First-principles data

Al4InAs5 (space group I-4, tetragonal) was studied in r2SCAN+rVV10, where its energy of formation equals -0.56 eV per atom. Within r2SCAN+rVV10, ZnHfP (space group P3m1, trigonal) is found to have an energy of formation of -0.85 eV per atom. AgAlTi2O6 (space group R-3) was studied in r2SCAN meta-GGA, where its energy of formation equals -2.78 eV per atom. Y6S11 (space group P2/c, monoclinic) was studied in r2SCAN+rVV10, where its energy of formation equals -2.06 eV per atom. Ge3MoO6 (space group P-1, triclinic) was studied in r2SCAN+U, where its energy of formation equals -1.70 eV per atom. Within r2SCAN+rVV10, CuPI5 (space group P1, triclinic) is found to have an energy of formation of -0.06 eV per atom. Within r2SCAN meta-GGA, KMn2H5 (space group Cmmm) is found to have an energy of formation of -0.08 eV per atom. Within r2SCAN meta-GGA, Sc3O5 (space group P-1, triclinic) is found to have an energy of formation of -3.50 eV per atom.